Computed values

* the reaction Al(CH3)* + H* → Al* + CH4* on Mo(321): r2SCAN+rVV10//rev-vdW-DF2 (remark: the same calculation in rev-vdW-DF2 missed its lab check; a lower path, on which other bonds change too, may exist) transition-state energy relative to the separately adsorbed reactants 2.01 eV